Simulation summary

monoclinic SnCdCs2Te4(100) surface in #15 by r2SCAN+rVV10 → surface formation energy 0.3 J/m2